First-principles data

According to r²SCAN, the hafnium vanadium germanide Hf6V2Ge (P-6m2, No. 187) (NM calculation) has an average volume per atom of 19.6 Å³/atom. At the r2SCAN+rVV10 level, the scandium tungsten arsenide ScWAs3 (Cmc2_1, No. 36) shows an average volume per atom of 18.3 Å³/atom. At the r²SCAN level, the barium rhodium silicide BaRh2Si2 (C2/c, No. 15) shows an average volume per atom of 20.8 Å³/atom. According to r2SCAN+rVV10, Sb2O (R-3m) has an average volume per atom of 29.1 Å³/atom. At the r²SCAN level, MgW2CN2 (R-3m) shows an average volume per atom of 9.9 Å³/atom. According to r²SCAN, CaZnSe2 (Pnma) has an average volume per atom of 26.0 Å³/atom. According to r²SCAN, intermetallic Li3ScNi2 (Fd-3m, No. 227) has an average volume per atom of 16.6 Å³/atom. At the r2SCAN+rVV10 level, the bismuth gold hafnium telluride BiAuHfTe4 (P-3m1, No. 164) shows an average volume per atom of 31.2 Å³/atom.